compound; symmetry; case; functional; remark; result
initially clean monoclinic ZrO2(-111) with 10.5 HF per nm² adsorbed; -; 1.33 nm² cell; r2SCAN+rVV10; "a rebuilt layer, which a real surface needn't reach; from a provisional projection"; "bond-averaged F-Zr ICOHP for added F atoms with Zr coordination number 1 -5.48 eV; ICOBI-derived mean bond order of F–Zr bonds formed by added F having 1 Zr in the first coordination shell 0.66"
gaseous MoI4⁻; -; quartet, anion of: molybdenum tetraiodide; r2SCAN-D4//ωB97X-D3(BJ); the doublet is spin-contaminated, so the true gap may differ much; electronic energy of the doublet relative to the quartet 0.48 eV
bare HfO2(001) (monoclinic, rearranged, 8.5 O replaced per nm², 2 F added per O removed); -; 1.05 nm² cell; HSE06//r2SCAN+rVV10; a rebuilt layer, which a real surface needn't reach; vacuum level shift relative to the unmodified surface, referenced to the electrostatic potential deep in the slab 1.39 eV
Cu/InAs(110) (single adatom, bare surface); -; -; HSE06//r2SCAN+rVV10; "the same calculation in r2SCAN+rVV10 missed its lab check on barriers; the adatom is metastable, as it's lower once it enters or rearranges the surface"; "minimum activation energy for surface diffusion by hopping 0.370 eV; E_d (hopping, second easiest direction) 0.728 eV"
bare Cu(100); -; ordered monolayer of the phosphonic acid C6H7O3P (R-PO(OH)2 → RPO3* + H2, R = phenyl), 3.94 molecules per nm², 2 per cell; rev-vdW-DF2; "this kind of calculation missed its lab check; such tilts were far too large"; mean polar angle of the tail axes w.r.t. the surface normal 12 deg
Ag; Fm-3m; Nb on Ag's site; r2SCAN + defect scattering theory; it's magnetic in only some functionals; specific residual resistivity (dilute limit) 13.7 μΩ cm per at.%
single Ru adatom on W(110) with Sb in a quarter of its top layer; -; -; transition-state theory on r2SCAN+rVV10; "not checked against measurements; the adatom is metastable, as it's lower once it enters or rearranges the surface; the adatom is partly embedded, or the surface buckles under it; the added element's arrangement is assumed"; "surface-diffusion hop rate per path, second-lowest-barrier direction, 25 °C 1.3e-11 s⁻¹; surface-diffusion hop rate per path, second-lowest-barrier direction, 100 °C 6.1e-07 s⁻¹; surface-diffusion hop rate per path, second-lowest-barrier direction, 250 °C 0.14 s⁻¹; surface-diffusion hop rate per path, second-lowest-barrier direction, 400 °C 120 s⁻¹"
formation of cyclo[CCH(O)CH2CHCHCH]* and H* from cyclo[CCH(O)CH2CH2CHCH]* on the Ru(10-11) facet; -; -; rev-vdW-DF2; -; "d(C–H) at the transition state for the bond being cleaved 1.50 angstrom; abs(ν_imag) at the TS, rigid slab 907 cm^-1; net Bader charge on the adsorbate in the activated complex -1.04 e; zero-point energy contribution to the forward activation barrier -0.13 eV"
gallium nitride (GaN); #186; Ni substituting for Ga at an a-type threading edge dislocation (TED), Burgers vector 1/3⟨11-20⟩, line along [0001], glide plane (1-100), core structure: 5/7 ring, one defect per 10.4 Å of line; r2SCAN; -; "d_NN(Ni) at the dislocation core, q = +1 1.85 angstrom; Löwdin charge on Ni at the dislocation core in charge state +1 1.06 e; Hirshfeld moment on the Ni atom at the dislocation core (q = +1) 1.25 μB; lowest-energy site to core center distance (q = +1) 1.2 angstrom; percentage excess in Voronoi volume, in the pristine core, at its preferred site in charge state +1 12.8 %"
amorphous InGaZnO4 quenched at 270 K/ps; -; "O atom (bonded to 3 In and 1 Zn; 2.63 Å from the defect) at an O vacancy holding one H (charge -1; as H on metal; the missing O was bonded to 1 In, 1 Ga and 1 Zn; nearest metals Zn at 1.6 Å, In at 2.0 Å, Ga at 2.5 Å, Zn at 3.1 Å and Zn at 3.5 Å)"; r2SCAN; "such values missed their lab check; a learned potential made the glass; it may ionize in a larger cell; metals trap two of the electrons, and in HSE06 such forms are almost never as stable as charge +1; includes a lasting rearrangement of the glass"; "¹⁷O QCC (C_Q) 2.32 MHz; η_Q 0.73"
Al_Hf in the TiN(001)–m-HfO2(010)–TiN(001) capacitor stack with 7.5 surplus O per nm²; -; 3.4 Å from the electrode's outer plane at interface 1, in the monoclinic HfO2, at a site bonded to 7 O, 9.4×10¹³ per cm²; LAK; "one site in one model; the defect moves or rebonds away from this site; includes a wider rearrangement of the stack; another form of the defect shifts it differently; only its sign was checked against measurements"; electron Schottky barrier shift (positive if the effective work function rises) 0.08 eV
the gas-phase dissociative ionization e⁻ + Ta(NtBu)(NMe2)3 → Ta(NMe2)3⁺ + NtBu + 2 e⁻; -; -; r2SCAN-D4//ωB97X-D3(BJ); not checked against measurements; thermodynamic threshold energy at 0 K 10.83 eV
vanadium silicide (VSi2); #180; 0.2 at.% excess Si; r2SCAN + dilute-defect thermodynamics; "this method missed its lab check on diffusion in compounds; a lower path may exist; uses lower magnetic states in which it wasn't relaxed"; "c-axis effective activation energy for diffusion mediated by V vacancies at 300 °C, E_f + E_m 4.76 eV; effective activation energy for diffusion along c via the Si antisite-vacancy pair at 300 °C (formation + migration) 4.60 eV"
amorphous In-Ga-Zn oxide (In:Ga:Zn = 3:1:2); -; "O atom (bonded to 2 In and 2 Zn; 3.56 Å from the defect) at an O vacancy holding two H (charge +2; as one H on metal and a hydroxyl; the missing O was bonded to 2 In and 1 Ga; nearest metals In at 2.1 Å, In at 2.4 Å, Ga at 2.4 Å, Ga at 3.2 Å and Zn at 3.5 Å)"; r2SCAN; "not checked against measurements; a learned potential made the glass; without the cell's charged background, about 0.2 eV higher per unit of positive charge; with the core hole its sign may differ"; "initial-state contribution to the O 1s binding energy shift from the average over O atoms in the defect-free film 0.12 eV; ΔE_B(O 1s, initial state) with respect to the same site in the defect-free cell 0.10 eV"
amorphous In-Ga-Zn oxide (In:Ga:Zn = 4:1:1); -; "O atom (neighbours Ga at 1.81 Å (which has 4 O), In at 2.13 Å (6 O), In at 2.18 Å (4 O); 2.62 Å from the defect) at an O vacancy holding one H (charge +1; as H on metal; the missing O was bonded to 3 In and 1 Ga; nearest metals In at 2.1 Å, Ga at 2.2 Å, In at 2.3 Å, In at 2.7 Å and Zn at 3.0 Å)"; HSE06 ΔSCF on r2SCAN geometries; "not checked against measurements; a learned potential made the glass; without the cell's charged background, about 0.2 eV higher per unit of positive charge"; ΔE_B(O 1s) with respect to the pristine-film O average 0.06 eV
gaseous SnI4; -; name: tin tetraiodide; B2GP-PLYP-D3(BJ)//ωB97X-D3(BJ); not checked against measurements; "ionization energy without geometry relaxation 9.58 eV; adiabatic ionization potential 9.06 eV; adiabatic electron affinity 2.78 eV"
single Ta atom on freestanding 1T-SnS2 monolayer with two S vacancies at nearest sites on opposite faces; -; -; RPBE on r2SCAN+rVV10 geometries; "not checked against measurements; a lower state that displaces an atom of the sheet isn't counted"; ΔE‡ for passage through the sheet from the most stable site 0.64 eV
F-exchanged Si(100)-(2×1):H (one H per dimer atom) with 3.4 H per nm² converted to F; -; removal of one surface atom as SiF4(g), 1.18 nm² cell; r2SCAN+rVV10; "not checked against measurements; an upper bound"; ΔE_removal at the most favorable site found, with any ligands drawn from the surface 5.02 eV
gaseous IrOBr3⁻; -; anion of: tribromooxoiridium; ωB97M-V//ωB97X-D3(BJ); -; 2S+1 (ground state) 2
an isolated pair of neutral N and Sn atoms; -; lowest electronic state found, the interaction energy over the bare nuclei's repulsion; scalar-relativistic r2SCAN; not checked against measurements; "V(r)/[Z₁Z₂e²/(4πε₀r)] at a separation of 1 Å 0.0115; V(r)/[Z₁Z₂e²/(4πε₀r)] at a separation of 1.1 Å 0.00774; V(r)/[Z₁Z₂e²/(4πε₀r)] at a separation of 1.2 Å 0.00492; V(r)/[Z₁Z₂e²/(4πε₀r)] at a separation of 1.3 Å 0.00284; V(r)/[Z₁Z₂e²/(4πε₀r)] at a separation of 1.4 Å 0.00135; V(r)/[Z₁Z₂e²/(4πε₀r)] at a separation of 1.5 Å 0.000324"
the gas-phase reaction V(nPr)4 → V(nPr)3 + nPr; -; -; r2SCAN-D4//PBE0-D3(BJ); -; bond dissociation enthalpy at 298 K 189.9 kJ/mol
OH-terminated amorphous SiO2 (4.1 OH nm⁻²); -; "N atom (in C4H12NSi; bonded to H, C and Si; accepting an H bond from O) of the adsorbed product of the step O-H* + SiH2(NHtBu)2 → O-SiH2(NHtBu)* + tBuNH2, coverage 0.69 per nm²"; r2SCAN ΔSCF on r2SCAN+rVV10 geometries; "its lab check passed, but had no case like this; one small patch, and a learned potential made the glass; the surface is metastable, as it has a lower form; the product may have lower forms"; N 1s XPS binding energy referred to the vacuum level of the surface before adsorption and calibrated to a single measured peak 404.27 eV
amorphous indium-gallium oxide (3:1 In:Ga); -; "O atom (bonded to 2 In and 1 Ga; 1.57 Å from the defect) at an O vacancy (charge +2; the missing O was bonded to 1 In and 2 Ga; nearest metals Ga at 2.1 Å, In at 2.3 Å, Ga at 2.8 Å, In at 3.4 Å and Ga at 3.4 Å)"; HSE06 on r2SCAN geometries; "such values missed their lab check; a learned potential made the glass; includes a lasting rearrangement of the glass"; ¹⁷O QCC (C_Q) 5.66 MHz
Ca-doped polar orthorhombic ZrO2 (Pca2₁) with Ca on 3.12% of cation sites and charge-compensating vacancies on 1.56% of O sites; -; (001) film at -3% biaxial strain, one quasi-random Zr31CaO63 cell; r2SCAN+rVV10; not checked against measurements; "direction-averaged clamped-strain static permittivity 23.2; out-of-plane static dielectric constant at fixed strain 27.3; tr(ε_∞)/3 5.01; ε_11^S (static, a = long axis) 19.4; low-frequency dielectric constant along [010], clamped cell 22.9; static dielectric constant parallel to the polarization axis c at constant strain 27.3"